Computed values

r²SCAN+rVV10 run on Ta4Ni5Ir3 in C2/m, #12 finished: ΔEf = -0.33 eV/atom
hybrid DFT (HSE06) run on MgSc2CAs in P4/mmm, #123, keeping the MgSc2CSb lattice (remark: without LO-TO splitting) finished: highest phonon wavenumber at q = 0 (without LO–TO splitting) = 586 1/cm
optB88-vdW run on Ca2Ni3Sn in R-3m, #166 (remark: doubtful: it includes the strain energy of another functional's geometry) finished: ΔEf = -0.37 eV/atom
PBEsol+D3 run on BaSrBiF in P4/nmm, #129 finished: calculated min. direct gap = 0.718 eV
hybrid DFT (HSE06) run on Mn2InAl in P4/mmm (remark: doubtful) finished: elastic constant C44 = 22.63 GPa, Voigt-Reuss-Hill Poisson ratio ν_VRH = 0.295, polycrystalline P-wave velocity = 4.204 km/s, transverse sound velocity vt of the polycrystalline aggregate = 2.267 km/s, Debye temperature from elastic constants = 287.3 K
DFT (r2SCAN) run on BaPO3 in Fm-3m, #225 (remark: without LO-TO splitting) finished: highest phonon wavenumber at q = 0 (without LO–TO splitting) = 613 1/cm
r²SCANh run on Cs3Au2Br in Immm, #71 finished: calculated min. direct gap = 3.472 eV
PET-OMAD-S (machine-learned potential) run on TiNbPd4 in Pmmm, #47 finished: lowest zone-center optical phonon frequency (negative if imaginary) = 70.17 1/cm
LAK run on Sc3BSn in Pm-3m, #221 finished: calculated VBM–CBM gap = 0.00 eV
DFT (PBEsol) run on BaAg2Si2 in I4/mmm, #139 finished: volume per atom = 20.9 Å^3/atom
DFT (PBEsol) run on MnNi5 in Cmmm, #65, shear strain of +1.12% between the [100] and [010] directions finished: magnetization M = 0.99 Bohr magnetons per atom
optPBE-vdW run on Hf3Zn in P4/mmm (remark: without LO-TO splitting) finished: highest phonon wavenumber at q = 0 (without LO–TO splitting) = 163 1/cm
PET-OMat-S (machine-learned potential) run on Ti3NiRh2 in P4/mmm, #123 finished: volume per atom = 14.5 Å^3/atom
hybrid DFT (HSE06) run on Mg2HgZn5Te8 in P3m1, #156 finished: calculated VBM–CBM gap = 1.49 eV
DFT-LDA run on Sc4Zn3Ga in R-3m, #166 finished: average DOS within approximately ±0.2 eV of the Fermi level = 0.878 states/eV per atom
hybrid DFT (HSE06) run on InGa2Al2Sb5 in I-4m2, #119 finished: ΔEf = -0.24 eV/atom
DFT-LDA run on AgAuZnSiSe4 in I-4, #82 finished: volume per atom = 23.4 Å^3/atom
HISS run on Ca2La4Sn2CN in I4/mmm (remark: without LO-TO splitting) finished: highest phonon wavenumber at q = 0 (without LO–TO splitting) = 421 1/cm
DFT (r2SCAN) run on BaSr3SbBr5 in Imm2, #44 finished: maximum first-shell Sb–neighbour separation r_max = 3.428 Å
DFT (PBEsol) run on MgRh5 in R32, #155 (remark: without LO-TO splitting) finished: highest phonon wavenumber at q = 0 (without LO–TO splitting) = 335 1/cm
r²SCAN+D3(BJ) run on HfTiSe2Te2 in P2/m, #10, under uniaxial strain of +2% in the [010] direction (remark: without LO-TO splitting) finished: highest phonon wavenumber at q = 0 (without LO–TO splitting) = 246 1/cm
DFT-LDA run on LiIrSe2 in R-3m, #166, (11-20) in-plane biaxial strain of +1.5% finished: volume per atom = 17.9 Å^3/atom
PET-MAD-S 1.6 (machine-learned potential) run on Ga3BP4 in R3m finished: volume per atom = 18.0 Å^3/atom
PET-OMat-S (machine-learned potential) run on BaCaZn2Sn2 in P-3m1, #164 finished: bulk modulus B0 = 36 GPa
DFT (r2SCAN) run on MgZrN2 in R-3m, #166 finished: volume per atom = 11.4 Å^3/atom
r²SCAN-L run on ZrTiO2 in P321, #150 finished: calculated VBM–CBM gap = 0.00 eV
PET-OMAD-S (machine-learned potential) run on Cu3PtCd8 in Pm-3m finished: bulk modulus B0 = 75 GPa
HSE06+D3 run on ScBrI2 in C2/m, #12, at 1.5 gigapascals finished: lowest zone-center optical phonon frequency (negative if imaginary) = 37.04 1/cm
DFT (PBEsol) run on K2AuCuS2 in C2/m finished: lowest zone-center optical phonon frequency (negative if imaginary) = 36.45 1/cm, mean high-frequency relative permittivity = 5.357, direction-averaged n(0) = 2.314
hybrid DFT (HSE06) run on Sc2Co3Pt in R-3m, #166 finished: magnetization M = 0.59 Bohr magnetons per atom
DSH run on iodine monofluoride (IF) in Cmcm, #63 finished: calculated VBM–CBM gap = 3.06 eV
AM05 run on CoGa in P213, #198 finished: average DOS within approximately ±0.2 eV of the Fermi level = 0.976 states/eV per atom, highest spin magnetic moment among all atomic sites = 0.000 μB